First-principles data

r²SCAN predicts that Ti2IrGa8 (P4/mmm, No. 123) has a density ρ of 8.02 g/cm3, an E_compound − E_competing phases of 61 meV per atom, a cohesive energy of 3.93 eV/atom and a N(E_F) of 0.40 per eV per atom.